Q: What does r²SCAN give for Ni3Al on amorphous HfO2 (remark: a learned potential made the glass; this method failed a lab check: effective work function on HfO₂)?
A: The effective work function is 4.02 eV.

Task: estimate the r²SCAN result for Sr on amorphous ZrO2 (remark: a learned potential made the glass; this method failed a lab check: effective work function on HfO₂).
Answer: effective work function 3.56 eV